Simulation summary

InGaZnO₄ (amorphous, low density, 5.53 g/cm³), O atom (neighbours Zn at 1.86 Å (which has 3 O), In at 2.03 Å (4 O), In at 2.19 Å (6 O); 2.82 Å from the defect) at an O vacancy (charge +2; the missing O was bonded to 2 In and 1 Ga; nearest metals In at 2.4 Å, In at 2.5 Å, Ga at 2.9 Å, Ga at 3.0 Å and Zn at 3.1 Å)
functional: r²SCAN with half a core hole
remark: such values missed their lab check; a learned potential made the glass
O K-edge NEXAFS onset shift referenced to the same atom without the defect: -0.96 eV
centre-of-gravity shift of the O K-edge absorption spectrum with respect to the same atom in the defect-free cell: -0.10 eV